First-principles data

NiAgCu2 (P4mm); SevenNet-0 (machine-learned potential) (remark: without LO-TO splitting); highest phonon wavenumber at q = 0 (without LO–TO splitting) 243 1/cm
Ti2TaW3 (P3m1), -0.8% biaxial strain in the (0001) plane; PET-OMat-S (machine-learned potential); strain energy per atom 1.455 meV/atom; average of the two in-plane principal stresses (tension taken as positive) -1.820 GPa
Cr$_{2}$Fe$_{2}$C (P4/mmm, #123), -1% strain applied along the [001] axis; PBE (remark: doubtful); V/N 10.3 Å³/atom
InGa$_{2}$As$_{3}$ (C222$_{1}$, #20); PBE; V/N 25.7 Å³/atom